Simulation summary

Within r²SCAN with semicore states, an O atom (bonded to 1 In, 1 Ga and 2 Zn at 1.85 to 2.14 Å) in amorphous In-Ga-Zn oxide (In:Ga:Zn = 5:1:6) (defect-free, quenched sample 7) (remark: such values missed their lab check; a learned potential made the glass; the sign means little, as η is near 1) is found to have a quadrupole coupling C_Q of ¹⁷O of 1.65 MHz.
the gas-phase dissociative electron attachment e⁻ + MoF5(hmds) → MoF5⁻ + hmds (hmds: bis(trimethylsilyl)amido) was studied in r²SCAN-D4//ωB97X-D3(BJ) (remark: not checked against measurements), where its thermochemical threshold energy at 0 K equals -0.21 eV.
an extra K atom in amorphous TeO2 (charge +1, mean over cells) was studied in DFT (r2SCAN) (remark: not checked against measurements; a learned potential made the glass; a lower path may be missing), where its barrier to migrate 10 Å from its lowest site equals 1.82 eV.
Within DD-PBE0 on HSE06 geometries, a Ti–Si defect pair (Ti(Si)–Si(C)) in 4H-SiC (4H polytype, charge +1, spin 1/2, on the quasi-cubic site of C and the quasi-cubic site of Si, about C3v symmetry, nucleus: Si with 3 Si at 2.19 to 2.20 Å and 1 Ti at 2.49 Å, part of the defect and with the most spin) is found to have a net spin on the atom (in its Voronoi cell) of 0.343 electrons.
Within r²SCAN molecular dynamics, the recoil ejection of WF from the surface of F/W(110) at a coverage of 4.7 atoms/nm² (kick along the outward normal to the group WF as a whole with ligands that it shared with its neighbours, which has 10 W-W, 1 W-F and 1 F-W bonds to the surface and whose W lies 1.52 Å below the highest atom, 0.85 nm² cell at 0 K) (remark: not checked against measurements) is found to have an outward kinetic energy left to the WF once it has escaped (estimated after a recoil of 11.75 eV) of 0.20 eV, an outward kinetic energy left to the WF once it has escaped (estimated after a recoil of 12.4 eV) of 0.82 eV and an outward kinetic energy left to the WF once it has escaped (estimated after a recoil of 14.09 eV) of 2.51 eV.
Within r²SCAN+rVV10, the reaction Si-CH3 + CH3OH → Si-OCH3 + CH4 of one molecule with one Si-CH3 bond in porous methylated silica glass (SiCOH) containing two CH3 groups per three Si (modeled by Si₂₇C₁₈O₄₅H₅₄) (at one 1.84 Å bond picked as typical, with the attacked Si bonded to 3 O and 1 C, and the leaving C to 3 H and 1 Si at angles of 109°, 111° and 112° to the bond) (remark: this method missed its lab check on reaction energies; the glass is a bond-switching model) is found to have a reaction energy (from the free gas and the empty glass, with the by-product removed to the gas, negative if favourable) of -1.26 eV.
A W–Sn defect pair (W(Hf)–Sn(Hf)) in monoclinic HfO₂ (charge +1, spin 1/2, about C1 symmetry, nucleus: Hf with 7 O at 2.03 to 2.24 Å, 3.29 Å from the atom with the most spin) was studied in PBEsol on HSE06 geometries, where its net spin on the atom (in its Voronoi cell) equals 0.001 electrons.
Within DFT (r2SCAN), substitutional Zn on the Ga site at a perfect screw dislocation in GaAs in F-43m, cubic (Burgers vector 1/2⟨110⟩, line along ⟨110⟩, core structure: glide set, reconstructed with a double period, one defect per 16.0 Å of line) is found to have a distance from Zn to its nearest atom (at the core, charge -1) of 2.45 Å, a Löwdin charge of Zn (at the core, charge -1) of 1.24 e, a distance of its best site from the core's centre (charge -1) of 2.8 Å and an excess Voronoi volume of its best site in the clean core (charge -1) of 5.7 %.
Within r²SCAN molecular dynamics, a PKA on the Ga sublattice of GaP in F-43m, cubic (bonded to 4 P, 144-atom cell at 0 K, kicked about 3° off [111], 3° from pointing at a bonded neighbour, on a line that passes 0.1 Å from the P atom 2.4 Å ahead, one trajectory after a recoil of 14.3 eV) is found to have a time of the highest potential energy of 141.5 fs, a distance of the struck atom from its site (at the highest potential energy) of 2.00 Å, a closest Ga-Ga approach in the cell of 2.23 Å, a closest Ga-P approach in the cell of 1.72 Å and a closest P-P approach in the cell of 1.89 Å.
Within DD-RSH-CAM, Mn on W's site in WO3 in P21/c (remark: this method missed its lab check) is found to have a highest stable charge of 1 e and a lowest stable charge of -5 e.
Within HISS, As replacing Al in w-AlN (net spin 1 μB at charge -3 and 0 μB at charge -4) (remark: one charge is never the lowest (negative U); an unsure charge correction; such barriers missed their lab check, and real ones can be far lower) is found to have a classical capture barrier from the configuration-coordinate curves (electron capture at charge -3) of 0.04 eV and a Marcus capture barrier (electron capture at charge -3) of 0.04 eV.
Within PBEsol ΔSCF on r²SCAN+rVV10 geometries, a surface Ti atom (bonded to 6 O; 1.5 Å below the adsorbate-free surface's top heavy atom) beside intact adsorbed HfI4 on hydroxylated anatase TiO₂(001) surface (4.7 terminal OH/nm²) (coverage 0.78 per nm²) (remark: its lab check passed, but had no case like this; the real surface's full reconstruction is left out; its calibration, in a metal, may not carry over; less sure, as electrons probably drifted into a level that the hole pulls down; less sure for a transition metal in a compound) is found to have a core-level Ti 2p3/2 binding energy (from the vacuum level of the adsorbate-free surface, calibrated to one measured line) of 463.20 eV.
An In atom (bonded to 6 O; to 7 O without the defect; 3.69 Å from the defect) at interstitial H (charge -1; as a hydroxyl; nearest metals Zn at 2.6 Å, In at 2.8 Å, Ga at 2.8 Å, In at 2.8 Å and Zn at 2.9 Å) in amorphous InGaZnO_x (In/Ga/Zn molar ratio 3/1/2) was studied in DFT (r2SCAN) (remark: not checked against measurements; a learned potential made the glass; it may ionize in a larger cell; metals trap two of the electrons, and in HSE06 such forms are almost never as stable as charge +1; without the cell's charged background, about 0.2 eV higher per unit of positive charge; with the core hole its sign may differ), where its initial-state In 1s binding-energy shift (relative to its element's mean in the defect-free film) equals 0.26 eV and its initial-state In 1s binding-energy shift (relative to the same atom without the defect) equals 0.14 eV.
A Si atom (in ClH2OSi; bonded to H, O and Cl, and to O of the surface) of the adsorbed product of the step O-SiHCl2* + H2O → O-SiHCl(OH)* + HCl (earlier: SiHCl3 binds at O-H and loses Cl as HCl) on a-InGaZnO₄ functionalized with OH at 6.9 groups/nm² (coverage 0.86 per nm²) was studied in PBEsol ΔSCF on r²SCAN+rVV10 geometries (remark: not checked against measurements; one small patch, and a learned potential made the glass; the surface is metastable, as it has a lower form; the product may have lower forms), where its core-level Si 2p3/2 binding-energy shift (relative to Si bonded to H and 3 Cl in gaseous SiHCl3) equals -2.74 eV.
Within hybrid DFT (HSE06), an O atom (bonded to 2 Si at 1.64 to 1.65 Å with an angle of 134°; 2.5 Å from the defect's centre; 2.1 Å into the amorphous SiO2 from the interface) at an O vacancy (charge 0; 0.7 Å into the amorphous SiO2 from the interface) in a stack of SiO₂/Si₀.₅Ge₀.₅(001) strained to Si (remark: one small model of the interface; the alloy is an ordered stand-in) is found to have an intrinsic-atomic-orbital (IAO) charge of O (ground state) of -0.91 e.
Within TASK, a vacant Al site near the interface of SiO₂ on both polar faces of Al₀.₂₅Ga₀.₇₅N (3.9 Å into the Al0.25Ga0.75N from interface 2, the N face, (000-1), of Al0.25Ga0.75N against SiO2, at a site bonded to 4 N) (remark: one site in one model; one charge is only metastable; the defect moves or rebonds away from this site; not converged with the cell's size; the same calculation in HSE06 missed its lab check) is found to have a transition level above valence band of Al0.25Ga0.75N (+4/+3) of -0.52 eV.